| Crystal | Space group | System | Theory | Result |
|---|---|---|---|---|
| IrAl | Pm3̄m | Mo_Ir defect | r2SCAN | Bader charge of Mo -1.86 e; magnetic moment of Mo 0 μB; relaxation volume 1.5 Å³; shortest Mo-Al distance 2.56 Å; shortest Mo-Ir distance 3.05 Å |
| Al | Fm3̄m | vacancy-mediated Mo diffusion, on Al's site, paired with a vacancy of Al | r2SCAN | Bader charge of Mo (at the transition state) -1.61 e; magnetic moment of Mo (at the transition state) 0.96 μB; relaxation volume (at the transition state) -5.2 Å³; shortest Mo-Al distance (at the transition state) 2.58 Å |